First-principles data

formula; space group; case; functional; result
Li2IrGa intermetallic; F-43m; -; PBEsol; "N(E) within ~0.2 eV of EF 0.284 states/eV per atom; average Fermi velocity 8.434 10⁵ m/s; G_VRH 43.91 GPa; Hill-averaged Young's modulus 115.8 GPa; elastic stiffness c11 132.5 GPa; elastic stiffness c12 92.96 GPa"
tetragonal BaNi2As2; I4/mmm; -; PBE; N(E) within ~0.2 eV of EF 0.749 states/eV per atom
Zr2TaHfN4; P-6m2; on the lattice of Zr2TaNbN4; PW91; N(E) within ~0.2 eV of EF 0.371 states/eV per atom
H-phase Ti2AlN; -; under 15 GPa; PBEsol; N(E) within ~0.2 eV of EF 0.426 states/eV per atom